First-principles data

Within r²SCAN+U, Ti3O4 (space group C2/m) is found to have a ρ of 4.51 g/cm^3 and an energy relative to competing phases of 44 meV/atom.
NaCuCdSiSe4 (space group I-4) was studied in r²SCAN+rVV10, where its ρ equals 4.65 g/cm^3, its energy relative to competing phases equals 22 meV/atom and its cohesive energy equals 3.46 eV/atom.
Within DFT (r2SCAN), ScTiN2 (space group R-3m) is found to have a ρ of 4.87 g/cm^3, an energy relative to competing phases of -1 meV/atom and a cohesive energy of 6.64 eV/atom.
Ta3SbSe3 (space group P6_3/m) was studied in r²SCAN+rVV10, where its ρ equals 9.43 g/cm^3, its energy relative to competing phases equals 96 meV/atom, its cohesive energy equals 5.73 eV/atom and its density of states at the Fermi level equals 0.41 per eV per atom.
Within r²SCAN+rVV10, Ta4Se9 (space group Amm2) is found to have a ρ of 7.41 g/cm^3, a cohesive energy of 5.20 eV/atom and a density of states at the Fermi level of 0.314 per eV per atom.
Y2NiGe3 (space group Fddd) was studied in DFT (r2SCAN), where its ρ equals 6.41 g/cm^3, its energy relative to competing phases equals -2 meV/atom, its cohesive energy equals 4.91 eV/atom and its density of states at the Fermi level equals 0.41 per eV per atom.
Within r²SCAN+rVV10, LaMg3Sb3 (space group R-3) is found to have a ρ of 4.44 g/cm^3, an energy relative to competing phases of -1 meV/atom and a cohesive energy of 3.37 eV/atom.
MgHg30Be8TcSe40 (space group P1) was studied in r²SCAN+rVV10, where its ρ equals 7.52 g/cm^3, its energy relative to competing phases equals 66 meV/atom, its cohesive energy equals 2.49 eV/atom and its density of states at the Fermi level equals 0.01 per eV per atom.
Within r²SCAN+U, Li2MnFeO4 (space group Imma) is found to have a ρ of 4.28 g/cm^3 and an energy relative to competing phases of 43 meV/atom.
Mn13Ge2I24 (space group P-3) was studied in r²SCAN+U+rVV10, where its ρ equals 5.02 g/cm^3 and its energy relative to competing phases equals 112 meV/atom.
RuTeS (space group P2_13) was studied in r²SCAN+rVV10, where its ρ equals 7.88 g/cm^3, its energy relative to competing phases equals 64 meV/atom and its cohesive energy equals 4.60 eV/atom.
LiMgNiZn3 (space group C2) was studied in hybrid DFT (HSE06), where its ρ equals 5.25 g/cm^3 and its energy relative to competing phases equals 19 meV/atom.
Ge8Se7S (space group Cc) was studied in optB86b-vdW, where its ρ equals 5.09 g/cm^3 and its energy relative to competing phases equals 29 meV/atom.
Within DFT (r2SCAN), Zr5ZnSn3 (space group Cmcm) is found to have a ρ of 7.47 g/cm^3, an energy relative to competing phases of 150 meV/atom, a cohesive energy of 4.91 eV/atom and a density of states at the Fermi level of 0.75 per eV per atom.
Na3Y4AgSe6S2 (space group P3m1) was studied in DFT (r2SCAN), where its ρ equals 4.43 g/cm^3, its energy relative to competing phases equals 18 meV/atom and its cohesive energy equals 4.61 eV/atom.
Within r²SCAN+rVV10, CsAgHfTeSe2 (space group Cmcm) is found to have a ρ of 6.53 g/cm^3, an energy relative to competing phases of 83 meV/atom and a cohesive energy of 4.19 eV/atom.
Within r²SCAN+rVV10, BaBiInS4 (space group Pnma) is found to have a ρ of 5.55 g/cm^3, an energy relative to competing phases of 15 meV/atom and a cohesive energy of 4.01 eV/atom.
Within r²SCAN+rVV10, Cs2Mg3Te4 (space group Ibam) is found to have a ρ of 4.19 g/cm^3, an energy relative to competing phases of -55 meV/atom and a cohesive energy of 3.12 eV/atom.
Within DFT (r2SCAN), La2HfN2S2 (space group I41/acd) is found to have a ρ of 6.76 g/cm^3, an energy relative to competing phases of -13 meV/atom and a cohesive energy of 6.45 eV/atom.
Li4C3 (space group C2/m) was studied in r²SCAN+rVV10, where its ρ equals 1.57 g/cm^3, its energy relative to competing phases equals 6 meV/atom and its cohesive energy equals 4.32 eV/atom.
Pa5N7Te3 (space group P4/nmm) was studied in DFT (r2SCAN), where its ρ equals 9.62 g/cm^3, its energy relative to competing phases equals -3 meV/atom, its cohesive energy equals 6.54 eV/atom and its density of states at the Fermi level equals 0.12 per eV per atom.
Fe3AlSi2 (space group P4/mmm) was studied in DFT (r2SCAN), where its ρ equals 6.60 g/cm^3, its energy relative to competing phases equals 18 meV/atom, its cohesive energy equals 4.76 eV/atom and its density of states at the Fermi level equals 0.52 per eV per atom.
Within r²SCAN+rVV10, Li5Be2Mo8Si14N32 (space group P-3m1) is found to have a ρ of 4.67 g/cm^3, an energy relative to competing phases of 30 meV/atom, a cohesive energy of 5.82 eV/atom and a density of states at the Fermi level of 0.08 per eV per atom.
Be6BPO4N4 (space group Pmn2_1) was studied in r²SCAN+rVV10, where its ρ equals 3.19 g/cm^3, its energy relative to competing phases equals 28 meV/atom and its cohesive energy equals 6.10 eV/atom.